First-principles data

formula  symmetry  method  remark  ΔHf [eV/atom]  experiment
Au3 Cu1  P4/mmm, no. 123  hybrid DFT (HSE06)  doubtful: it includes the strain energy of another functional's geometry  -0.04  Au3 Cu1 (phase not stated): formation enthalpy = -16.1 kJ/mol (298 K)
Al4 As2 Ga1 P3  I4̄m2, no. 119  TPSS  -  -0.55  -
Ag2 Mg1 Se4 Sn1  I4̄2m, no. 121  MACE-MPA-0 (machine-learned potential)  -  -0.50  -
Ag2 Al2 S1 Se3  C2, no. 5  DFT (r2SCAN)  -  -0.79  -
B2 Br1 Ca4 Cl1 O6  P3m1, no. 156  r2SCAN+D3(BJ)-ATM  -  -3.04  -
B5N3Sb2  Imm2  PBEsol+SOC  -  -0.05  -
Au1 Ge2 La1 Pd1  I4̄m2, no. 119  r2SCAN+D3(BJ)-ATM  -  -0.79  -
Al4 Mg1 Y1  P3̄m1, no. 164  PET-OMat-S (machine-learned potential)  -  -0.29  -
Cu4 P1  I4/m, no. 87  hybrid DFT (HSE06)  -  0.00  -
K5AgO2S  P4/mmm  SCAN+rVV10  -  -1.19  -
Au2 Ca1 Sr1 Zn2  P3̄m1, no. 164  hybrid DFT (HSE06)  -  -0.55  -
Cs2Mg4Se3S  Amm2  DFT (PBEsol)  -  -0.96  -